According to optB86b-vdW, ordered K0.75Na0.25CuSe in P-3m1 has a calculated energy gap of 0.19 eV. According to HSE06 hybrid DFT, Li4ZnTeO6 in C2 has a calculated energy gap of 4.92 eV.